DFT results

Q: What does r²SCAN+rVV10 give for tetragonal C12H16AgBF4N4O2 in P-4?
A: The effective hole mass parallel to the ab plane is 4.9 m0 and the effective hole mass along the crystallographic c axis is 9.2 m0.

Q: What does r²SCAN give for TlH2F3 in C2/c?
A: The hole effective mass at 7° from the a axis is 0.88 m0, the hole eff. mass (b direction) is 1.8 m0 and the hole mass 7° off the ab-plane normal is 26 m0.

Q: What does r²SCAN+U give for YAc2MoO6 in P21/c?
A: The hole eff. mass (b direction) is 2.9 m0, the hole effective mass at 3° from the a axis is 5.8 m0 and the hole mass 3° off the ab-plane normal is 16 m0.

Q: What does r²SCAN give for monoclinic CuRhS2 in P21/m?
A: The m* of holes at 5° from the c-axis is 1.1 m0, the hole eff. mass (b direction) is 1.9 m0 and the m_h at 5° to the (100) plane normal is 2.8 m0.

Q: What does r²SCAN give for monoclinic Ag2Mn2GeS6 in C2/m?
A: The hole effective mass at 13° from the a axis is 0.76 m0, the hole eff. mass (b direction) is 0.86 m0 and the hole mass 13° off the ab-plane normal is 2.0 m0.

Task: estimate the r²SCAN result for orthorhombic ordered Ga0.2Al0.8P in Imm2.
Answer: m_h* along a 0.46 m0, effective hole mass along the crystallographic c axis 0.59 m0 and hole eff. mass (b direction) 0.70 m0

Q: What does r²SCAN give for trigonal LiAgZrF6 in P-31c?
A: The effective hole mass parallel to the ab plane is 16 m0 and the effective hole mass along the crystallographic c axis is 9.8 m0.

Q: What does r²SCAN+rVV10 give for Tl3PaS4 in Cmmm?
A: The effective hole mass along the crystallographic c axis is 0.41 m0, the m_h* along a is 0.42 m0 and the hole eff. mass (b direction) is 3.1 m0.

Q: What does r²SCAN+rVV10 give for tetradymite-type Sb2Te2Se?
A: The effective hole mass parallel to the ab plane is 0.14 m0 and the effective hole mass along the crystallographic c axis is 0.12 m0.

Q: What does r²SCAN+U give for monoclinic ZnCoAs2O7 in P21/c?
A: The hole mass transverse to that direction is 12 m0.

Task: estimate the r²SCAN result for ScAlO3 in R-3.
Answer: effective hole mass parallel to the ab plane 4.2 m0 and effective hole mass along the crystallographic c axis 3.4 m0

Q: What does r²SCAN+rVV10 give for monoclinic CsFeScTe3 in P21/m?
A: The hole eff. mass (b direction) is 0.22 m0, the hole mass 8° off [101] is 2.6 m0 and the hole mass 6° off [10−1] is 13 m0.

Q: What does r²SCAN give for monoclinic YbCd4O(BO3)3 in Cm?
A: The m_h* (⊥ ab plane) is 3.1 m0, the hole eff. mass (b direction) is 7.2 m0 and the m_h* along a is 13 m0.

Task: estimate the r²SCAN result for hexagonal Ba3Ir(CN)3 in P63/m.
Answer: effective hole mass parallel to the ab plane 3.4 m0 and effective hole mass along the crystallographic c axis 0.86 m0

Task: estimate the r²SCAN+rVV10 result for orthorhombic CsMnScS3 in Cmcm.
Answer: effective hole mass along the crystallographic c axis 3.0 m0, hole eff. mass (b direction) 5.6 m0 and m_h* along a 5.6 m0

Q: What does r²SCAN+rVV10 give for orthorhombic MgTe in Cmcm?
A: The hole eff. mass (b direction) is 0.49 m0, the m_h* along a is 1.3 m0 and the effective hole mass along the crystallographic c axis is 1.4 m0.